Computed values

Within r2SCAN meta-GGA, Cd5Se3Te2 (R3m) (uniaxial strain ε = -1.5% along [0001]) is found to have a lowest optical phonon at the zone centre (negative if imaginary) of 21.04 cm⁻¹.
BiSeBr (P21/m) was studied in DFT-LDA, where its volume equals 30.5 Å³/atom.
Rh2TaZr (P4/mmm) was studied in RPA@PBEsol (remark: doubtful: it includes the strain energy of another functional's geometry), where its energy of formation equals -0.57 eV/atom.
Within r2SCAN meta-GGA, GaIrO4 (I41md) is found to have a density of 8.783 g/cm³, a mean distance to the nearest neighbour of 1.926 Å, a lattice constant a of 6.334 Å, a lattice constant c of 6.143 Å and a mean distance from the Ga site to its 6 nearest neighbours of 1.965 Å.
AgLaO3 (R-3c) was studied in SevenNet-l3i5 (machine-learned potential) (remark: without LO-TO splitting), where its top optical phonon equals 484 cm-1.
Within r2SCAN meta-GGA, Ga4InAs5 (R3m) is found to have a volume of 23.9 Å³/atom.
GeSb2Se2Te2 (R-3m) (-1% biaxial strain in the (10-10) plane) was studied in r2SCAN meta-GGA, where its volume equals 27.0 Å³/atom.
Within DFT (PBEsol), Sc3As2S (Immm) (-3% biaxial strain in (100), no Poisson relaxation) (remark: doubtful: the average over energy may be far from the value at the Fermi level itself, and can even change the other way) is found to have a density of states within about 0.2 eV of the Fermi level of 0.279 states/eV per atom.
Within r²SCAN+rVV10, Mg2AuIn (P4/mmm) is found to have a volume of 19.3 Å³/atom.
Co2MnGe (Fm-3m) ((001) plane strained biaxially by -3%) was studied in r2SCAN meta-GGA (remark: without LO-TO splitting), where its top optical phonon equals 296 cm-1.
Within HSE03, Sn8GeSi (I-4) is found to have a computed band gap of 0.00 eV.
Within DFT-LDA, NbCu3Se2Te2 (Cmm2) (remark: doubtful: it includes the strain energy of another functional's geometry) is found to have an energy of formation of -0.32 eV/atom.
Within DFT (PBEsol), RhIr2Al4 (R-3m) (on the lattice of RhCo2Al4) is found to have a density of states within about 0.2 eV of the Fermi level of 0.380 states/eV per atom.
Ag2CaGeCl6 (R3) was studied in DD-RSH-CAM, where its computed band gap equals 5.75 eV.
Within r²SCAN+rVV10, GeHf3C3Sn (Pmm2) is found to have a density of states within about 0.2 eV of the Fermi level of 0.417 states/eV per atom.
AlB4N5 (I-4m2) was studied in DFT (PBEsol) (remark: without LO-TO splitting), where its top optical phonon equals 1189 cm-1.